[HSE06] rutile germanium oxide, point defect Y_Ge, Q = 0, S = 1/2, point group ~Cs: net spin on all the Ge atoms = -0.02 electrons, net spin on all the O atoms = 1.03 electrons, net spin on all the Y atoms = -0.01 electrons
[PBEsol on HSE06 geometries] A-type lanthanum(III) oxide, Y_La-Ge_La pair, Q = 0, S = 1/2, point group ~Cs (remark: this charge is never the stable one): net spin on all the Ge atoms = 0.39 electrons, net spin on all the La atoms = 0.08 electrons, net spin on all the O atoms = 0.52 electrons, net spin on all the Y atoms = 0.01 electrons
[DD-PBE0 on HSE06 geometries] zinc-blende GeSi, H_i-Sn_Ge pair, ordered alloy, q = 0, S = 1/2, approximately C_3v symmetry (remark: this charge is never the stable one; sensitive to the k-mesh): net spin on all the Ge atoms = 0.34 electrons, net spin on all the H atoms = 0.04 electrons, net spin on all the Si atoms = 0.43 electrons, net spin on all the Sn atoms = 0.19 electrons